DFT results

When RbUCl4 (space group C2/c) is calculated with r²SCAN+U, the effective hole mass along the crystallographic c axis is 0.18 mₑ, the effective mass of holes normal to the (100) plane is 12 mₑ and the hole effective mass along b is 19 mₑ. When Ba(NH3)2S2 (space group P-1) is calculated with r²SCAN+rVV10, the hole effective mass at 2° from the a axis is 0.81 mₑ, the effective hole mass along a direction 2 degrees from the crystallographic b axis is 1.8 mₑ and the hole mass 2° off the ab-plane normal is 20 mₑ. When Cs3Tl2I3Br2 (space group I4/mmm) is calculated with r²SCAN+rVV10, the hole effective mass in the ab plane is 3.1 mₑ and the effective hole mass along the crystallographic c axis is 2.6 mₑ. We ran r²SCAN+rVV10 on K3PaTe4 (space group Cmmm) and found that its effective hole mass along the crystallographic c axis is 1.2 mₑ, its hole effective mass along a is 1.3 mₑ and its hole effective mass along b is 2.2 mₑ. We ran r2SCAN meta-GGA on mullite-type Bi2Al4O9 and found that its hole effective mass along a is 0.93 mₑ, its effective hole mass along the crystallographic c axis is 3.5 mₑ and its hole effective mass along b is 5.3 mₑ. When Sr2CeO4 (space group Pbam) is calculated with r2SCAN meta-GGA, the hole effective mass along b is 4.7 mₑ, the hole effective mass along a is 5.0 mₑ and the effective hole mass along the crystallographic c axis is 5.2 mₑ. We ran r2SCAN meta-GGA on In6PoO12 (space group R-3) and found that its hole effective mass in the ab plane is 17 mₑ and its effective hole mass along the crystallographic c axis is 9.4 mₑ. We ran r2SCAN meta-GGA on MgZn3Se4 (space group I-42m) and found that its hole effective mass in the ab plane is 0.80 mₑ and its effective hole mass along the crystallographic c axis is 0.80 mₑ. When Ag3SiP7 (space group P21/m) is calculated with r2SCAN meta-GGA, the hole effective mass along b is 0.40 mₑ, the hole mass m_h at 4 degrees from [10−1] is 0.67 mₑ and the hole mass m_h at 5 degrees from [101] is 1.9 mₑ. When C2H4N4O (space group P21/c) is calculated with r²SCAN+rVV10, the m_h at 4° to [001] is 4.4 mₑ, the hole effective mass along b is 19 mₑ and the hole mass 4° off the bc-plane normal is 21 mₑ. We ran r²SCAN+rVV10 on C2H8Cl5Hg2N (space group P21/c) and found that its m_h at 5° to [001] is 1.7 mₑ, its hole effective mass along b is 3.7 mₑ and its hole mass 5° off the bc-plane normal is 5.9 mₑ. When K2CaSn2S4 (space group C2/m) is calculated with r²SCAN+rVV10, the hole effective mass along b is 0.62 mₑ, the hole mass 2° off the ab-plane normal is 0.76 mₑ and the hole effective mass at 2° from the a axis is 3.3 mₑ. When Ho7PtI12 (space group R-3) is calculated with r²SCAN+rVV10, the hole effective mass in the ab plane is 6.9 mₑ and the effective hole mass along the crystallographic c axis is 4.3 mₑ. When inverse perovskite Ba3GeO (space group Pnma) is calculated with r²SCAN+rVV10, the effective hole mass along the crystallographic c axis is 0.48 mₑ, the hole effective mass along a is 0.76 mₑ and the hole effective mass along b is 0.77 mₑ. When Na3Ba3AsP2 (space group P-62m) is calculated with r²SCAN+rVV10, the hole effective mass in the ab plane is 0.96 mₑ and the effective hole mass along the crystallographic c axis is 0.21 mₑ. When Ca2PbSnTe4 (space group I4/mmm) is calculated with r²SCAN+rVV10, the hole effective mass in the ab plane is 0.080 mₑ and the effective hole mass along the crystallographic c axis is 0.15 mₑ. When NiVO(PO4)2 (space group Pnma) is calculated with r²SCAN+U, the hole effective mass along b is 2.5 mₑ. When KNa3Al4Se6 (space group C2/m) is calculated with r²SCAN+rVV10, the m_h* (⊥ ab plane) is 0.26 mₑ, the hole effective mass along a is 2.6 mₑ and the hole effective mass along b is 3.0 mₑ. We ran r2SCAN meta-GGA on CaHf(AsO4)2 (space group I-4m2) and found that its hole effective mass in the ab plane is 2.8 mₑ and its effective hole mass along the crystallographic c axis is 6.2 mₑ. When C16H11BrCl2O2 (space group P-1) is calculated with r²SCAN+rVV10, the m_h* along [110] is 7.0 mₑ and the hole mass m_h at 5 degrees from [1−10] is 18 mₑ. We ran r²SCAN+rVV10 on SrSnS2 (space group Cm) and found that its hole effective mass along b is 0.12 mₑ, its hole mass m_h at 5 degrees from [101] is 0.20 mₑ and its hole mass m_h at 5 degrees from [10−1] is 0.32 mₑ. We ran r2SCAN meta-GGA on RaBe2P2 (space group I4/mmm) and found that its hole effective mass in the ab plane is 0.34 mₑ and its effective hole mass along the crystallographic c axis is 1.1 mₑ. When BaFeBr4 (space group I4122) is calculated with r²SCAN+U+rVV10, the hole effective mass in the ab plane is 27 mₑ and the effective hole mass along the crystallographic c axis is 6.3 mₑ. We ran r2SCAN meta-GGA on CaAlB3O7 (space group Cmme) and found that its hole effective mass along a is 1.2 mₑ, its effective hole mass along the crystallographic c axis is 4.8 mₑ and its hole effective mass along b is 10 mₑ.